{"formula": "intermediate in the aqueous cleavage of the Ge-N bond of Ge(OH)3-NH2 (a cluster model of the oxidised surface of a nitride of Ge) by HF with H3O⁺", "case": "3 further explicit waters, etchant at 1 mol/L, its parts already together, associative path; at this point: adduct", "xc": "ωB97M-V/SMD//B3LYP-D4", "Ge-N WBO (bond to leaving group)": 0.49, "IAO charge on the central Ge atom [e]": 1.76, "q_IAO(leaving N) [e]": -0.75, "Wiberg bond index (WBI) for the new Ge-F bond": 0.48}
{"formula": "Y-doped rocksalt Al0.75Sc0.25N with 12.5% of the cation sites substituted", "case": "fully relaxed, single Al30Sc12Y6N48 SQS", "xc": "DFT (LDA)", "remark": "not checked against measurements", "unit-cell dimension a [angstrom]": 4.267}
{"formula": "W self-diffusion in bulk bcc W", "xc": "DFT (r2SCAN)", "remark": "this method missed its lab check", "migration barrier of the W vacancy [eV]": 1.92, "migration barrier of the W self-interstitial [eV]": 0.00}
{"formula": "pristine surface of amorphous InGaZnO4", "case": "surface O atom (bonded to Ga and In, and to In of the adsorbate; 0.2 Å below the adsorbate-free surface's top heavy atom) beside intact adsorbed InCl3, areal coverage of 0.86 per square nanometer", "xc": "HSE06 ΔSCF on r2SCAN+rVV10 geometries", "remark": "its lab check passed, but had no case like this; one small patch, and a learned potential made the glass", "O 1s core ionization energy (relative to the vacuum level of the surface with no adsorbate, calibrated using one experimental peak) [eV]": 536.25, "O 1s BE shift from the substrate signal [eV]": 0.21}
{"formula": "monoclinic zirconia", "case": "sulfur at the oxygen position (SO), 4e site, 3×Zr + 1×O coordination, d_avg = 2.21 Å, optimal growth limit for incorporation, with μ_S − μ_S(elemental) = -1.79 eV and μ_O − μ_O(elemental) = -4.63 eV", "xc": "r2SCAN with HSE06 band edges", "remark": "not checked against measurements", "defect formation energy at the valence band maximum (q = +3) [eV]": -3.14, "defect formation energy at the valence band maximum (q = +2) [eV]": -1.99, "defect formation energy at the valence band maximum (q = +1) [eV]": 0.45, "defect formation energy at the valence band maximum (q = 0) [eV]": 2.08, "defect formation energy at the valence band maximum (q = -1) [eV]": 7.43, "defect formation energy at the valence band maximum (q = -2) [eV]": 12.41}
{"formula": "S substituting for Si at the (211) twin boundary in C11b WSi2", "case": "substituting for Si 2.5 Å from the boundary plane, one solute atom per 0.85 nm²", "xc": "DFT (r2SCAN)", "remark": "not checked against measurements", "E_seg relative to a substitutional site in bulk WSi2 (negative if bound) [eV]": -0.54}
{"formula": "bond scission of adsorbed BH2 that gives BH* and H* on molybdenum (110)", "xc": "harmonic transition-state theory on r2SCAN+rVV10//rev-vdW-DF2", "remark": "the same calculation in rev-vdW-DF2 missed its lab check on barriers", "log10(kf/s⁻¹) at 200 °C": 9.4, "log10(kf/s⁻¹) at 300 °C": 10.1, "log10(kf/s⁻¹) at 400 °C": 10.5, "base-10 logarithm of the per-site reverse rate constant in s⁻¹ at 300 °C and unit coverages": 10.1}
{"formula": "the reaction Al(iPr-amd)* → Al* + iPr-amd* on Al/Ni-terminated NiAl(110)", "case": "iPr-amd: N,N'-diisopropylacetamidinate", "xc": "r2SCAN+rVV10//rev-vdW-DF2", "remark": "this method puts whole depositions too far uphill", "surface reaction energy ΔE, each adsorbate in its own cell [eV]": 1.51}
{"formula": "isolated system of one neutral magnesium atom and one neutral potassium atom", "case": "lowest-lying state found, unrestricted orbitals", "xc": "scalar-relativistic r2SCAN", "net number of unpaired spins at a separation of 0.125 Å": 1, "net number of unpaired spins at a separation of 0.15 Å": 1, "net number of unpaired spins at a separation of 0.2 Å": 1, "net number of unpaired spins at a separation of 0.25 Å": 1, "net number of unpaired spins at a separation of 0.3 Å": 1, "net number of unpaired spins at a separation of 0.35 Å": 1}
{"formula": "TiN(100), N/Ti-terminated: CO* → C* + O*", "xc": "rev-vdW-DF2", "remark": "not checked against measurements", "surface reaction energy ΔE, each adsorbate in its own cell [eV]": 0.68}
{"formula": "Cu at the coincidence interface of Al(111) with Al2-terminated α-Al2O3(0001)", "case": "0.83 nm² of interface per solute atom, surface cell ratio 3:1, relative rotation 30°, residual Al2O3 strain 2.8% / 2.8%", "xc": "DFT (r2SCAN)", "remark": "not checked against measurements; an idealized interface, with no sites tried inside the Al2O3; the interface's composition is only metastable; the fracture surfaces are metastable; the conductor would break within itself first", "fracture-surface segregation energy of a solute from a substitutional site in bulk Al to the Al2O3 fracture surface, negative if bound [eV]": 0.44}
{"formula": "amorphous In-Ga mixed oxide with a molar In-to-Ga ratio of 1:2", "case": "O atom (bonded to 1 In and 2 Ga at 1.81 to 2.28 Å), non-defective cell, melt-quench realization 1", "xc": "r2SCAN with semicore states", "remark": "such values missed their lab check; a learned potential made the glass", "C_Q(¹⁷O) [MHz]": 6.08}
{"formula": "reaction AlH(N(CH3)2)2* → AlH(N(CH3)2)* + N(CH3)2* on Al/Rh-terminated RhAl(110)", "xc": "optB88-vdW//rev-vdW-DF2", "remark": "the same calculation in rev-vdW-DF2 missed its lab check", "barrier height from the adsorbed reactant to the transition state [eV]": 0.96, "energy of the activated complex relative to the reactant in the gas phase [eV]": -2.39}
{"formula": "Si-terminated bare CoSi2(111) surface (outermost trilayer Si-Co-Si)", "case": "surface Si atom (bonded to 3 Co and 3 Si, and to O of the adsorbate; 0.1 Å below the adsorbate-free surface's top heavy atom) beside intact adsorbed H2O, areal coverage of 0.91 per square nanometer", "xc": "r2SCAN+rVV10", "minimum Si–Co bond length [angstrom]": 2.25, "maximum Si–Co bond length [angstrom]": 2.26, "lower end of the Si–Si bond-length range [angstrom]": 2.55, "largest bonded Si–Si distance [angstrom]": 2.58, "surface–adsorbate Si–O bond length [angstrom]": 1.99}
{"formula": "N on O's site in amorphous Ga2O3", "case": "charge 0, with N bonded to Ga at 1.88 Å, Ga at 1.89 Å, Ga at 2.13 Å", "xc": "DFT (r2SCAN)", "remark": "a learned potential made the glass", "net charge on that N (Bader partitioning) [e]": -1.18}
{"formula": "formation of cyclo[CH(Si)CHCHCHCH]* and I* from cyclo[CH(SiI)CHCHCHCH]* on the Si termination of IrSi(011) (lattice constants b < a < c)", "xc": "rev-vdW-DF2", "remark": "this method missed its lab check", "barrier height from the adsorbed reactant to the transition state [eV]": 0.61}